crystal, symmetry, case, method, remark, γ_surf [J/m^2]
LaFeGe3(100), I4mm, film 4.3 angstroms in thickness, SevenNet-0 (machine-learned potential), -, 0.90
NaLiS2, C2/m, "(010) surface, 6.9 Å film", LDA, doubtful: it includes the strain energy of another functional's geometry, 0.63
CsSi, Cmcm, "(001) surface, 11.7 Å film", AM05, doubtful: it includes the strain energy of another functional's geometry, 0.23
PtCu2(001), P21/m, film 12.8 angstroms in thickness, WC, doubtful: it includes the strain energy of another functional's geometry, 1.52